HSE06 predicts that an Al-site vacancy in Al1 N1 (charge 0, spin 3/2, about C3v symmetry, nucleus: Al with 4 N at 1.87 to 1.89 Å, 1.88 Å from the atom with the most spin, mean of 3 alike) (remark: the isotropic part lacks core polarization) has a principal ²⁷Al hyperfine value (smallest in size) of -6.43 MHz, a principal ²⁷Al hyperfine value (middle in size) of -7.65 MHz and a principal ²⁷Al hyperfine value (largest in size) of -7.88 MHz. HSE06 gives a N atom occupying an O lattice site in corundum (Al2O3) (charge 0, spin 1/2, about C2 symmetry, nucleus: Al with 5 O at 1.84 to 2.02 Å and 1 N at 2.02 Å, 2.02 Å from the atom with the most spin, mean of 2 alike) (remark: the isotropic part lacks core polarization) a principal ²⁷Al hyperfine value (smallest in size) of 1.64 MHz, a principal ²⁷Al hyperfine value (middle in size) of 1.69 MHz and a principal ²⁷Al hyperfine value (largest in size) of 12.9 MHz.